Calculated properties

- ScInSe₂ (#166): hybrid DFT (HSE06) computed band gap 0.55 eV
- CaNi4O8 (R-3m), +1.5% biaxial strain in the (0001) plane, other dimensions held: hybrid DFT (HSE06) computed band gap 1.55 eV